Calculated properties

[r²SCAN+rVV10] BeCd4S5 (space group I-4m2): hole eff. mass (directional harmonic avg.) = 0.397 m_e
[r2SCAN] MgHgZn2Se4 (space group P3m1): hole eff. mass (directional harmonic avg.) = 0.316 m_e
[PBEsol] Zn3Sn2SiP6 (space group C2): hole eff. mass (directional harmonic avg.) = 0.190 m_e
[rev-vdW-DF2] LiBrF4 (space group I-4): hole eff. mass (directional harmonic avg.) = 5.193 m_e
[SCAN] Sr2CdB2O6 (space group C2/m) (remark: doubtful): hole eff. mass (directional harmonic avg.) = 1.641 m_e
[r2SCAN] Cs4Au2PAs (space group Amm2): hole eff. mass (directional harmonic avg.) = 0.907 m_e, highest Gamma-point phonon wavenumber of the calculated cell = 288.3 cm-1
[r2SCAN] Ca2Cd3ZnO6 (space group C2) (remark: doubtful): hole eff. mass (directional harmonic avg.) = 2.186 m_e
[optB88-vdW] LiVSe3 (space group Cm): hole eff. mass (directional harmonic avg.) = 1.240 m_e, Voigt–Reuss–Hill shear modulus = 8.36 GPa, Young's modulus (Voigt–Reuss–Hill average) = 22.52 GPa, ν_H = 0.348, longitudinal acoustic velocity (polycrystalline average) = 3.034 km s⁻¹
[r2SCAN] ZnCd2Al2Se6 (space group P1): hole eff. mass (directional harmonic avg.) = 1.113 m_e, highest Gamma-point phonon wavenumber of the calculated cell = 357.9 cm-1, Zn3Al2Se6–Cd3Al2Se6 mixing energy (R3 endmembers as reference) = 1.765 meV per atom
[TASK] Pb2Zn4S5Se (space group R3m): hole eff. mass (directional harmonic avg.) = 0.545 m_e
[MVS] TiSi2C3 (space group I-4m2): hole eff. mass (directional harmonic avg.) = 0.720 m_e
[vdW-DF-C09] CsAuSe (space group Cmcm): hole eff. mass (directional harmonic avg.) = 0.854 m_e